Simulation summary

WMoN (I-4m2), neutral Mo vacancy, 30-atom cell / r²SCAN / DOS within ~0.4 eV of E_F: 0.474 states/eV per atom
tantalum niobium nitride (TaNbN2) (P-6m2, hexagonal), neutral Ta antisite on the Nb site, 36-atom cell / rev-vdW-DF2 / DOS within ~0.4 eV of E_F: 0.084 states/eV per atom
intermetallic Ti2Ag (I4/mmm, tetragonal), Ag-site Au, 1 in 9 / GGA-PBE / DOS within ~0.4 eV of E_F: 0.763 states/eV per atom
titanium molybdenum sulfide (TiMoS4) (P-6m2, hexagonal) / rev-vdW-DF2 (remark: doubtful) / DOS within ~0.4 eV of E_F: 0.219 states/eV per atom
MgAu2Al (P63/mmc), Sn substituting for Al, 1 in 8 / r²SCAN / DOS within ~0.4 eV of E_F: 0.208 states/eV per atom
hafnium tantalum tungsten carbide (Hf3TaWC5) (Imm2, orthorhombic) / GGA-PBEsol / DOS within ~0.4 eV of E_F: 0.293 states/eV per atom / ΔH_mix relative to Ta4WC5 (Immm) and Hf4WC5 (Immm): -7.461 meV/atom
titanium silver zinc phosphide (TiAgZn3P4) (P-43m, cubic), neutral P antisite on the Ti site, 36-atom cell / r²SCAN (remark: doubtful) / DOS within ~0.4 eV of E_F: 0.299 states/eV per atom
cobalt metastannate (CoSnO3) (R32, rhombohedral) / GGA-PBEsol (remark: doubtful) / DOS within ~0.4 eV of E_F: 0.591 states/eV per atom / spin polarization ratio near the Fermi energy: -91.88 %
SSeV (P-6m2, hexagonal), neutral vacancy on the S sublattice (site 1 of 2), 36-atom cell / r2SCAN+rVV10 / DOS within ~0.4 eV of E_F: 0.275 states/eV per atom / spin polarization ratio near the Fermi energy: -6.78 % / total spin magnetic moment of the cell: 13.31 Bohr magnetons / largest local magnetic moment (spin contribution): 1.447 Bohr magnetons
AgCuIn4 (I422), neutral Ag-on-Cu antisite, 24-atom cell / r²SCAN / DOS within ~0.4 eV of E_F: 0.350 states/eV per atom
niobium tungsten sulfide (NbWS4) (P-6m2, hexagonal), W-site Ta, 1 in 4 / GGA-PBE (remark: doubtful) / DOS within ~0.4 eV of E_F: 0.461 states/eV per atom
InGaSb2 (C222) / r²SCAN / DOS within ~0.4 eV of E_F: 0.371 states/eV per atom
BaSrNb6O12 (R3m) / r²SCAN / DOS within ~0.4 eV of E_F: 0.371 states/eV per atom / ΔH_mix relative to SrNb3O6 (R3m) and BaNb3O6 (R3m): -6.913 meV/atom
D022 titanium trialuminide / GGA-PBEsol / DOS within ~0.4 eV of E_F: 0.443 states/eV per atom
iron(III) oxide (Fe2O3) (R-3c, rhombohedral), Fe-site Pb, 1 in 16 / GGA-PBEsol / DOS within ~0.4 eV of E_F: 0.750 states/eV per atom / spin polarization ratio near the Fermi energy: -52.48 % / total spin magnetic moment of the cell: 25.99 Bohr magnetons / largest local magnetic moment (spin contribution): 3.264 Bohr magnetons
intermetallic PdAu (R-3m, rhombohedral), under -0.5% of biaxial strain in the (0001) plane ({111} on the underlying cubic axes) / LDA (VWN) (remark: doubtful) / DOS within ~0.4 eV of E_F: 0.655 states/eV per atom
hafnium aluminum nitride (Hf4AlN3) (P63/mmc, hexagonal) / GGA-PBEsol / DOS within ~0.4 eV of E_F: 0.221 states/eV per atom
Sc5Ta5Ge6 (Pm), neutral Ta vacancy (site 1 of 4), 32-atom cell / r2SCAN+D3(BJ) / DOS within ~0.4 eV of E_F: 0.565 states/eV per atom
intermetallic Ag9Au5 (P3m1, trigonal), Au-site Hg (site 4 of 5), 20% Hg / GGA-PBEsol (remark: doubtful) / DOS within ~0.4 eV of E_F: 0.286 states/eV per atom
niobium tungsten titanium oxide (NbWTi2O8) (Cm, monoclinic), neutral W antisite on the Ti site (site 1 of 2), 36-atom cell / GGA-PBEsol / DOS within ~0.4 eV of E_F: 0.271 states/eV per atom
GePdPtSi (P21/m, monoclinic), Ge-site Bi, 1 in 8 / r²SCAN / DOS within ~0.4 eV of E_F: 0.292 states/eV per atom
AsNbP (C2/m, monoclinic), P-site O, 1 in 12 / GGA-PBE / DOS within ~0.4 eV of E_F: 0.203 states/eV per atom
cesium bismuth rhenium oxide (CsBiRe2O8) (P-3m1, trigonal) / LDA / DOS within ~0.4 eV of E_F: 0.365 states/eV per atom
PtSeTe (Cm), Sb substituting for Te (site 1 of 3), 1 in 9 / LDA / DOS within ~0.4 eV of E_F: 0.341 states/eV per atom